| Compound | System | Theory | Remark | Calculated band gap E_g [eV] |
|---|---|---|---|---|
| MgO:Be (rock salt, 6 Be_Mg in 16 f.u.) | one SQS realization, zero-stress geometry, s.g. P1 | HSE06 on r2SCAN+rVV10 geometries | not checked against measurements; the rock-salt cell is probably only metastable; the rock-salt cell is far from its ideal form | 6.0 |